rMS-RPBEl gives Ta2RhTe6 (C2/m) (remark: doubtful: it includes the strain energy of another functional's geometry) a formation energy of -0.34 eV per atom.